DFT results

| formula | space group | system | functional | remark | result | measured |
|---|---|---|---|---|---|---|
| K2TaNb5O16 | P1 | - | SevenNet-0 (machine-learned potential) | - | V/N 13.8 Å³ per atom | - |
| WVS3Te | P3m1 | - | rVV10 | - | compression modulus 51 GPa | - |
| MgSnHg2S4 | I-42m | - | r²SCAN | - | lowest zone-center optical phonon frequency (negative if imaginary) 17.97 cm-1 | - |
| TiTa5Pt2 | P-4m2 | - | GGA-PBEsol | - | elastic stiffness coefficient c33 447.3 GPa; elastic stiffness coefficient c44 86.22 GPa; νH 0.293; longitudinal sound speed in the polycrystalline material 4.801 km/s; isotropic aggregate VS 2.598 km/s; θD from the mean sound velocity 337.9 K | - |
| Cu3Ni | Pm-3m | cell parameters taken from Cu3Al | LDA | - | magnetization M 0.00 μB per atom | - |
| InAlSi2 | P4/mmm | - | GGA-PBEsol | - | θD from the mean sound velocity 179.0 K | - |
| LiIrO2 | R-3m | - | HSE | - | lowest zone-center optical phonon frequency (negative if imaginary) -66.93 cm-1 | - |
| CuNiGe3O8 | Cm | -2.25% (100) biaxial strain | r²SCAN+rVV10 | - | V/N 9.9 Å³ per atom | - |
| BaVF6 | R-3m | - | r²SCAN | doubtful | hole effective mass (harmonic mean over directions) 8.397 m₀ | - |
| CuAlTe2 | R3m | +4.5% uniaxial strain along [1-100], other dimensions held | r²SCAN+D3(BJ) | - | computed band gap Eg 0.00 eV | unstrained CuAlTe2 (I-42d): band gap 2.06 eV (approximate) |
| hexagonal delafossite ScCuO2 | - | strained +2.25% in shear between [0001] and [11-20] | r²SCAN | - | ⟨dNN⟩ 1.902 Å; shortest Sc–neighbor distance in the first coordination shell 2.122 Å; maximum first-shell Sc–neighbour separation r_max 2.124 Å | - |
| PdNiAuIn | Pmmm | -3% (001) biaxial strain, out-of-plane dimension fixed | HSE03 | doubtful | mean Fermi speed 6.653 10⁵ m/s | - |
| CsRbHOCl | P1 | +1.5% (001) biaxial strain, out-of-plane dimension fixed | GGA-PBEsol | - | strain-induced change in total energy 1.534 meV atom⁻¹; direction-averaged in-plane stress σip (positive for tension) 0.599 GPa | - |
| PdPtAgGa | I4/mmm | - | r²SCAN+SOC | - | V/N 15.3 Å³ per atom | - |
| LaZrSi3 | P6_3/mmc | - | GGA-PBEsol | - | lowest zone-center optical phonon frequency (negative if imaginary) 80.71 cm-1; ab-plane electron-phonon resistivity at 300 K 24.34 μΩ cm; ρc (phonon-limited, 300 K) 28.39 μΩ cm; e-ph coupling constant 0.219; 300 K electron mean free path 12.34 nm | - |
| L10 CoPt | - | uniaxial [110] strain of +2.4%, laterally clamped | MACE-MPA-0 (machine-learned potential) | - | strain-induced change in total energy 8.142 meV atom⁻¹; tension-positive uniaxial stress 7.845 GPa | - |